Computed values

- CsCl-type NiMn: r²SCAN density of states within about 0.2 eV of the Fermi energy 0.548 states/eV per atom, Fermi velocity averaged over the Fermi surface 4.125 10⁵ m/s, DOS spin polarization near E_F -41.35 %, largest atomic spin magnetic moment 3.854 μ_B
- Sr2Au6In (Fm-3m), at 2 GPa: PBEsol+SOC density of states within about 0.2 eV of the Fermi energy 0.277 states/eV per atom
- NbCuCo (P6_3/mmc): HSE12 density of states within about 0.2 eV of the Fermi energy 0.514 states/eV per atom
- Ga2Al2N3P (Cm): DFT-LDA density of states within about 0.2 eV of the Fermi energy 0.030 states/eV per atom